PET-MAD-S 1.6+D3(BJ) (machine-learned potential) gives Ag$_2$AsBiK$_4$ [Amm2, no. 38] a formation energy of -0.5 eV per atom.
MACE-MPA-0 (machine-learned potential) gives CoAuSb4 [C2/m] (remark: doubtful: it includes the strain energy of another functional's geometry) a formation energy of 0.1 eV per atom.
revPBE predicts that WC-type NbN [P-6m2] has a formation energy of -1.2 eV per atom. Experiment gives NbN (phase not stated) a formation enthalpy of -236.4 kJ/mol (298.15 K).
PET-OMAD-S (machine-learned potential) gives S$_2$SnZn [P4/mmm, no. 123] a formation energy of -0.1 eV per atom.
PBE gives Pb2Ge3Si3 [Cm] (remark: doubtful: it includes the strain energy of another functional's geometry) a formation energy of 0.2 eV per atom.
PBE predicts that DySeTeTl [R3m, no. 160] has a formation energy of -1.2 eV per atom.
r2SCAN gives BaHf$_2$O$_6$Sr [P4/mmm, no. 123] (remark: doubtful: it includes the strain energy of another functional's geometry) a formation energy of -3.7 eV per atom.
MACE-MPA-0 (machine-learned potential) gives ordered Cd$_{0.6}$Zn$_{0.4}$O [R-3m, no. 166] a formation energy of -1.2 eV per atom.
PET-OMAD-S (machine-learned potential) predicts that ordered Ta$_{0.5}$Nb$_{0.5}$C [Pm, no. 6] has a formation energy of -0.2 eV per atom.
PET-OMat-S (machine-learned potential) gives CGePb$_2$ [P3m1, no. 156] a formation energy of 1.0 eV per atom.
SCAN gives As$_3$GaIn$_2$ [P3m1, no. 156] (ordered, space group P3m1, 33% unlike pairs) (remark: doubtful: it includes the strain energy of another functional's geometry) a formation energy of -0.3 eV per atom.
PBEsol gives Mg$_5$Se$_6$Zn [P4/mmm, no. 123] a formation energy of -1.1 eV per atom.